Computed values

Crystal & Symmetry & System & Method & Computed maximum gap around the Fermi energy [eV] & Computed occupied-unoccupied gap [eV] \\
\hline
tetragonal zircon bismuth vanadium tetraoxide & I4$_1$/amd & Hf dopant on a vanadium site, doped with 25% hafnium & PBE0 & 3.137 & 0.000 \\